First-principles data

crystal  symmetry  case  theory  remark  result
half-Heusler TaFeSb  F-43m, #216  -  PET-OMat-S (machine-learned potential)  -  lowest zone-center optical phonon frequency (negative if imaginary) 173.5 cm⁻¹
ordered GeS0.5Se0.5  -  two-dimensional structure, +4% uniaxial strain along the shortest lattice vector  hybrid DFT (HSE06)  -  calculated bandgap energy 1.35 eV
Bi1 In1 Ir1  F-43m, #216  -  DFT (LDA)  without LO-TO splitting  highest-frequency Γ mode without LO–TO splitting 136 cm⁻¹
T2-MgAl2C2  P-3m1, #164  -  DFT (PBEsol)  -  hole conductivity effective mass (directional harmonic mean) 0.607 m_0